crystal; method; remark; heat of formation [eV per atom]
MnGeP2 chalcopyrite; revPBE+D3; D3 may have made this false; -0.17